DFT results

formula, space group, case, functional, remark, local spin population from Voronoi analysis [electrons]
Si, -, "hydrogen-germanium pair (H_{i}–Ge_{Si}), charge 0, spin 1/2, about C3v symmetry, nucleus: Si with 1 H at 1.58 Å and 3 Si at 2.32 Å, 3.29 Å from the atom with the most spin", r2SCAN on HSE06 geometries, this charge is never the stable one; probably depends on the cell's size, 0.131
monoclinic HfO2, P21/c, "Sc on Hf's site, charge 0, spin 1/2, about C1 symmetry, nucleus: Hf with 7 O at 2.03 to 2.21 Å, 2.14 Å from the atom with the most spin", r2SCAN on HSE06 geometries, "a lower, rearranged state exists", -0.014
4H-SiC, P63mc, "Si on C's site next to a vacancy of C, 4H polytype, charge -1, spin 1/2, on the quasi-cubic site of C and the quasi-cubic site of C, about C1 symmetry, nucleus: Si with 3 C at 1.90 to 1.97 Å, with the most spin", PBEsol on HSE06 geometries, -, 0.228
quartz (O2Si), P3_221, "nitrogen-boron pair (N_{O}–B_{Si}), charge 0, spin 1, about C1 symmetry, nucleus: Si with 3 O at 1.59 to 1.60 Å and 1 N at 1.78 Å, 1.78 Å from the atom with the most spin", PBEsol on HSE06 geometries, "the ground state is unsure; HSE06, which gave the structure, may spread the hole too far", 0.016
β-N4Si3, P6_3/m, "hydrogen-vacancy pair (H_{i}–v_{N}), charge -1, spin 1/2, on the N site with 3 Si at a mean 1.74 Å, about C1 symmetry, nucleus: Si with 1 H at 1.58 Å and 3 N at 1.74 to 1.77 Å, with the most spin", DD-PBE0 on HSE06 geometries, this charge is never the stable one, 0.294